First-principles data

Ga2TeS [P-3m1], -1.6% uniaxial strain along [1-100] / HSE06+D3 / mean transverse strain 0.300 %
CaSb2RuO6 [R3], -4.5% uniaxial strain along [0001] / DFT-PBEsol / mean transverse strain 0.526 %
titanium cobalt germanide (TiCo6Ge6) [P6/mmm, no. 191], under uniaxial strain of -1.5% in the [0001] direction / DFT-r2SCAN / mean transverse strain 0.479 %
InSiS3 [P-31m], +3% uniaxial strain along [1-100] / HSE06+D3 / mean transverse strain -0.697 %
gallium indium aluminum nitride (GaIn3AlN5) [R3m, no. 160], under uniaxial strain of -2.25% in the [11-20] direction / DFT-HSE06 / mean transverse strain 0.621 %
Si3Ge6C [R3m, no. 160], under uniaxial strain of -1% in the [0001] direction / DFT-r2SCAN / mean transverse strain 0.173 %
L10 AuCu [P4/mmm], -0.8% uniaxial strain along [110] / DFT-r2SCAN / mean transverse strain 0.350 %
Ta2Si (ditantalum silicide) [I4/mcm, no. 140], under uniaxial strain of +0.8% in the [110] direction / DFT-r2SCAN / mean transverse strain -0.207 %
Ba3SrNb2O9 [P-3m1], -1.2% uniaxial strain along [11-20] / DFT-r2SCAN / mean transverse strain 0.423 %
PtRhNiAl3 intermetallic [P4mm, no. 99], under uniaxial strain of -2.4% in the [110] direction / DFT-r2SCAN / mean transverse strain 0.941 %
PbSn2Mg2Te5 [I4mm], +1% uniaxial strain along [110] / DFT-HSE06 / mean transverse strain -0.088 %
hafnium tantalum germanide (HfTa2Ge2) [P4/mbm, no. 127], under uniaxial strain of +2% in the [110] direction / DFT-r2SCAN / mean transverse strain -0.538 %
strontium titanium iron oxide (Sr3TiFe2O9) [P4/mmm, no. 123], under uniaxial strain of -1.6% in the [110] direction / DFT-r2SCAN / mean transverse strain 0.403 %
1T-niobium(IV) selenide, under uniaxial strain of -1.2% in the [11-20] direction / r2SCAN+D3(BJ) / mean transverse strain 0.264 %
Cs4K2SbP [P-6m2, no. 187], under uniaxial strain of +1% in the [0001] direction / DFT-HSE06 / mean transverse strain -0.213 %
CoPtPd2Si5 [P3m1], -1.5% uniaxial strain along [0001] / DFT-r2SCAN / mean transverse strain 0.578 %
titanium indium nitride (Ti2InN) [P6_3/mmc, no. 194], under uniaxial strain of -0.8% in the [1-100] direction / DFT-r2SCAN / mean transverse strain 0.191 %
1T-hafnium(IV) sulfide, under uniaxial strain of +1% in the [0001] direction / HSE06+D3 / mean transverse strain -0.022 %
Nb2Mo5 [I4/mmm], +1.6% uniaxial strain along [110] / DFT-r2SCAN / mean transverse strain -0.523 %
beryllium cadmium sulfide (BeCd3S4) [I-42m, no. 121], under uniaxial strain of +1% in the [110] direction / DFT-HSE06 / mean transverse strain -0.329 %
LaAu2CdGa2 [P-3m1], +3% uniaxial strain along [0001] / DFT-r2SCAN / mean transverse strain -0.713 %
Pb3SnSe2Te2 [P4/mmm, no. 123], under uniaxial strain of -1.5% in the [110] direction / DFT-r2SCAN / mean transverse strain 0.099 %
2H β-gallium monoselenide, under uniaxial strain of -2% in the [11-20] direction / HSE06+D3 / mean transverse strain 0.381 %
NbMoIr6 intermetallic [P-6m2, no. 187], under uniaxial strain of +2.4% in the [1-100] direction / DFT-r2SCAN / mean transverse strain -0.537 %
ZrNbSi2Bi2 [P4mm, no. 99], under uniaxial strain of -1.2% in the [001] direction / DFT-r2SCAN / mean transverse strain 0.338 %
RbIBr2 (rubidium dibromoiodate) [R-3m, no. 166], under uniaxial strain of +2.4% in the [0001] direction / DFT-HSE06 / mean transverse strain -1.223 %
BaLuCuFeO5 [P4mm, no. 99], under uniaxial strain of +1.5% in the [110] direction / DFT-r2SCAN (remark: not the ground state) / mean transverse strain -0.520 %
strontium calcium copper arsenide (SrCaCu2As2) [P-3m1, no. 164], under uniaxial strain of +1.5% in the [0001] direction / DFT-r2SCAN / mean transverse strain -0.219 %
Ti4AgAl5 intermetallic [P4/mmm, no. 123], under uniaxial strain of +1.6% in the [001] direction / DFT-r2SCAN / mean transverse strain -0.507 %
lithium lanthanum iron oxide (LiLa2FeO6) [R-3, no. 148], under uniaxial strain of +0.75% in the [0001] direction / DFT-HSE06 (remark: not the ground state) / mean transverse strain -0.198 %
tetradymite-type Bi2Te2Se [R-3m, no. 166], under uniaxial strain of +0.75% in the [1-100] direction / HSE06+D3 / mean transverse strain -0.262 %
Nb7Ge [I4/mmm], +3% uniaxial strain along [110] / DFT-r2SCAN / mean transverse strain -1.129 %